First-principles data

A free-standing 2D crystal of MoReS2Se2 in C2/m, no. 12 (2 layers) was studied in PBE+D3(BJ), where its density of states within about 0.2 eV of the Fermi energy equals 0.413 states/eV per atom.
Within RPBE, the (010) surface of As2GaIn2P in Cm, no. 8 (4.2 Å film) is found to have an ionization potential of 5.13 eV.
Within DFT (PBE), the neutral S vacancy (next to 3 Ga and 1 Li) in lithium gallium disulfide in Pmn21, no. 31 (32-atom cell, from the pure elements) (remark: doubtful: it includes the strain energy of another functional's geometry) is found to have an E_form of 2.71 eV.
Within DFT (PBEsol), the (100) surface of orthorhombic ruthenium diboride (7.1 Å film) is found to have a work function of 4.98 eV.